## a-InGaZnO (In:Ga:Zn = 5:1:3), O atom (bonded to 1 In, 1 Ga and 1 Zn at 1.81 to 2.12 Å), defect-free, quenched sample 3
LAK on r2SCAN geometries results
remark: such values missed their lab check; a learned potential made the glass
¹⁷O quadrupolar coupling constant C_Q: 4.87 MHz

## a-InGaZnO (In:Ga:Zn = 4:2:3), O atom (bonded to 2 In and 2 Zn at 1.94 to 2.28 Å), defect-free, quenched sample 1
r2SCAN with semicore states results
remark: such values missed their lab check; a learned potential made the glass
¹⁷O quadrupolar coupling constant C_Q: 1.74 MHz

## amorphous form of InGaZnO4, O atom (bonded to 3 In at 2.07 to 2.26 Å), defect-free, quenched sample 7
HSE06 on r2SCAN geometries results
remark: such values missed their lab check; a learned potential made the glass
¹⁷O quadrupolar coupling constant C_Q: 5.71 MHz

## amorphous form of Ga2O3, O atom (bonded to 4 Ga at 1.93 to 2.30 Å), defect-free, quenched sample 1
r2SCAN with semicore states results
remark: such values missed their lab check; a learned potential made the glass
¹⁷O quadrupolar coupling constant C_Q: -4.06 MHz

## In-Ga-O in the amorphous phase (In:Ga at. ratio 3:1), O atom (bonded to 3 In at 2.08 to 2.13 Å), defect-free, quenched sample 2
HSE06 on r2SCAN geometries results
remark: such values missed their lab check; a learned potential made the glass
¹⁷O quadrupolar coupling constant C_Q: 5.19 MHz

## In-Ga-O in the amorphous phase (In:Ga at. ratio 2:1), O atom (bonded to 3 In and 1 Ga at 1.90 to 2.44 Å), defect-free, quenched sample 1
LAK on r2SCAN geometries results
remark: such values missed their lab check; a learned potential made the glass
¹⁷O quadrupolar coupling constant C_Q: -2.43 MHz

## In-Zn-O in the amorphous phase (In:Zn at. ratio 1:1), O atom (bonded to 2 In and 2 Zn at 2.01 to 2.19 Å), defect-free, quenched sample 3
LAK on r2SCAN geometries results
remark: such values missed their lab check; a learned potential made the glass
¹⁷O quadrupolar coupling constant C_Q: -0.56 MHz

## a-InGaZnO (In:Ga:Zn = 2:1:1), O atom (bonded to 2 In and 2 Ga; 3.54 Å from the defect) at interstitial H (charge -1; as a hydroxyl; nearest metals Ga at 2.4 Å, Zn at 2.5 Å, In at 2.6 Å, Zn at 2.7 Å and Ga at 3.1 Å)
r²SCAN results
remark: such values missed their lab check; a learned potential made the glass; metals trap two of the electrons, and in HSE06 such forms are almost never as stable as charge +1; includes a lasting rearrangement of the glass
¹⁷O quadrupolar coupling constant C_Q: 2.09 MHz
asymmetry parameter of the nuclear quadrupole interaction: 0.72

## In-Ga-O in the amorphous phase (In:Ga at. ratio 1:1), O atom (bonded to 2 In and 2 Ga; 3.72 Å from the defect) at interstitial H (charge -1; as a hydroxyl; nearest metals Ga at 2.3 Å, In at 2.5 Å, In at 2.7 Å, In at 2.7 Å and In at 2.9 Å)
r²SCAN results
remark: such values missed their lab check; a learned potential made the glass; metals trap two of the electrons, and in HSE06 such forms are almost never as stable as charge +1
¹⁷O quadrupolar coupling constant C_Q: 2.34 MHz
asymmetry parameter of the nuclear quadrupole interaction: 0.56

## a-InGaZnO (In:Ga:Zn = 1:2:1), O atom (bonded to 3 Ga; 2.80 Å from the defect) at interstitial H (charge -1; as a hydroxyl; nearest metals Ga at 2.5 Å, Ga at 2.6 Å, Ga at 2.6 Å, In at 2.7 Å and Ga at 3.4 Å)
LAK on r2SCAN geometries results
remark: such values missed their lab check; a learned potential made the glass; metals trap two of the electrons, and in HSE06 such forms are almost never as stable as charge +1; includes a lasting rearrangement of the glass
¹⁷O quadrupolar coupling constant C_Q: 3.97 MHz

## a-InGaZnO (In:Ga:Zn = 1:1:2), O atom (bonded to 1 In and 3 Zn; 3.71 Å from the defect) at an O vacancy (charge +2; the missing O was bonded to 1 In and 3 Zn; nearest metals In at 2.1 Å, Zn at 2.3 Å, Zn at 2.5 Å, Zn at 2.8 Å and Ga at 3.4 Å)
HSE06 on r2SCAN geometries results
remark: such values missed their lab check; a learned potential made the glass
¹⁷O quadrupolar coupling constant C_Q: -2.08 MHz

## amorphous In-Ga-Zn oxide (In:Ga:Zn = 3:1:1), O atom (bonded to 1 In and 2 Ga at 1.85 to 2.10 Å), defect-free, quenched sample 4
r2SCAN with semicore states results
remark: such values missed their lab check; a learned potential made the glass
¹⁷O quadrupolar coupling constant C_Q: 6.19 MHz

## a-InGaZnO (In:Ga:Zn = 1:3:6), O atom (bonded to 1 Ga and 2 Zn at 1.83 to 1.94 Å), defect-free, quenched sample 3
r2SCAN with semicore states results
remark: such values missed their lab check; a learned potential made the glass
¹⁷O quadrupolar coupling constant C_Q: 5.31 MHz

## amorphous In-Ga-Zn oxide (In:Ga:Zn = 4:1:1), O atom (bonded to 3 In and 1 Zn; 2.78 Å from the defect) at interstitial H (charge -1; as a hydroxyl; nearest metals Ga at 2.5 Å, Zn at 2.7 Å, In at 2.7 Å, Zn at 3.1 Å and In at 3.2 Å)
HSE06 on r2SCAN geometries results
remark: such values missed their lab check; a learned potential made the glass; it may ionize in a larger cell; metals trap two of the electrons, and in HSE06 such forms are almost never as stable as charge +1
¹⁷O quadrupolar coupling constant C_Q: 4.05 MHz